DFT results

Within HISS, Cu2CdGeSeS3 [Cm] is found to have a calculated bandgap energy Eg from HISS of 1.90 eV and a calculated difference between the lowest direct and fundamental band gaps (E_dir − Eg) in HISS of 0.00 eV.